DFT results

compound	symmetry	case	method	remark	result
rearranged form of amorphous SiO2 with free OH, then modified (added HF: 5.5 per nm²)	-	recoil ejection of SiF2 from the surface, kick along the outward normal to the group SiF2 as a whole, which has 2 Si-O bonds to the surface and whose Si lies 2.10 Å below the highest atom, 1.45 nm² cell at 0 K	r2SCAN	not checked against measurements; a learned potential made the glass	energy to remove a neutral SiF$_2$ fragment to infinity without any relaxation 10.53 eV
Nb$_4$N$_3$	No. 139	vacancy-mediated vanadium diffusion, substitutional on the Nb site, paired with V_Nb	optB86b-vdW on r2SCAN geometries	not checked against measurements; activation energies built on it missed their lab check	E$_m$ in the (001) plane 3.10 eV; upper bound on the 3D migration barrier 4.04 eV; peak energy of the highest impurity–vacancy exchange step, measured from the most strongly bound impurity–vacancy pair 3.01 eV
Ca-doped layered hexagonal ZnO (16.7% of cation sites, layers held flat)	-	no applied stress, one SQS realization with cell contents Zn$_{40}$Ca$_8$O$_{48}$	r2SCAN+rVV10	-	effective coordination number around Zn 4.3; mean bond length of zinc atoms 2.030 Å; effective coordination number around Ca 4.9; mean bond length of calcium atoms 2.230 Å; effective coordination number around O 4.3; mean bond length of oxygen atoms 2.055 Å
O dangling bond (backed by one Si) with added H near the interface of amorphous SiO2 on monolayer MoS2	-	a-SiO$_2$ side of interface 2, d = 2.4 Å	HISS	one site in one model; a lower structure may be missing; the same calculation in HSE06 missed its lab check	passivation reaction energy (negative if exothermic) exchanging atoms with H$_2$ molecules at a Fermi level at mid-gap of monolayer MoS$_2$ -2.90 eV
monoclinic As2Se3	P21/c	Er on As's site, on the 4e site with 3 Se neighbours at a mean 2.42 Å	r2SCAN+rVV10	-	d$_{NN}$(Er–Se) at q = +2 2.79 Å; Er off-site displacement, q = +2 1.23 Å; d$_{NN}$(Er–Se) at q = 0 2.75 Å; Er off-site displacement, q = 0 0.72 Å
W in place of one Ta atom 0.8 Å below the Si-terminated TaSi2(10-12) surface	-	-	rev-vdW-DF2	-	shortest W–Ta distance 3.11 Å
a-In–Ga–Zn–O with cation ratio In:Ga:Zn = 1:2:1	-	O atom (bonded to 2 Ga and 1 Zn; 3.06 Å from the defect) at an O vacancy (charge 0; the missing O was bonded to 2 Ga and 1 Zn; nearest metals Zn at 1.6 Å, Ga at 1.7 Å, Ga at 2.3 Å, Ga at 2.8 Å and Zn at 3.7 Å)	r2SCAN	such values missed their lab check; a learned potential made the glass	¹⁷O quadrupole coupling constant (C_Q) 5.69 MHz; EFG asymmetry parameter η 0.47
a-InGaZnO$_4$ cooled at a rate of 270 × 10¹² K/s	-	O vacancy holding one H (charge +1)	r2SCAN	not checked against measurements; a learned potential made the glass; with the core hole its sign may differ; some sites include a lasting rearrangement of the glass	1σ scatter in the initial-state O 1s XPS binding-energy shift among 24 sites, each averaged over the O within 4 Å of the defect, relative to the same atoms without it 0.13 eV
unsupported 6-cation-layer (001) slab cleaved from ferroelectric o-ZrO$_2$ (Pca21)	-	polar axis along c, 1×2 supercell (53 Å²) with 2 OH⁻ adsorbed on the positive surface and 2 H⁺ on the negative surface, 2 Ga substituting for Zr and 1 oxygen vacancy, dopants in the outermost cation layer of the positive polar surface	one-shot HSE06 on r2SCAN+rVV10 orbitals and geometries	the same calculation in r2SCAN+rVV10 missed its lab check; includes a lasting rearrangement of the host; the doped film is only metastable with the dopants in the middle; includes a rearrangement of a face with the dopants in the middle	segregation energy of Ga from the film's middle, negative if favorable -0.469 eV per Ga
bare molybdenum (110) substrate	-	band of the W-C stretch of C bonded to O and W (mixed with the skeletal bend at C bonded to O and W; 2 modes per cell) at the reacting site after the step W(CO)6 → W(CO)5* + CO*, 1.1 nm² supercell	PBEsol	such values missed their lab check in r2SCAN+rVV10; the product may have lower forms	intensity-weighted mean harmonic frequency 429 cm^-1
reaction ScCp3* → Sc(cyclo[CCHCHCHCH])Cp2* + H* on Al/Sc-terminated Al3Sc(111) precovered with 6.9 H per nm²	-	2.03 nm² surface supercell	RPBE//rev-vdW-DF2	the surface itself rearranges; the search may have missed a lower arrangement of the layer; any barrier to entering the layer is left out; only an estimate, as no saddle converged	transition-state level on the energy profile, with the gas-phase reactant as zero 1.23 eV
single N atom inserted into amorphous Ta$_{50}$N$_{32}$O$_{18}$	-	averaged over supercells, no ZPE correction	r2SCAN	not checked against measurements; a site's energy may be too low, if the glass itself settled; a most stable site has a host atom moved to another place, and a lower one may have been missed; a cell of the glass isn't fully settled; the settled glass's own saddles weren't calculated, which makes the barrier unsure; an unconverged hop may be higher; exchange with the host's own atoms wasn't searched, and may be easier; for H in metallic glasses such barriers are mostly above the measured ones; a learned potential made the glass	activation energy for diffusion Q$_d$ 2.69 eV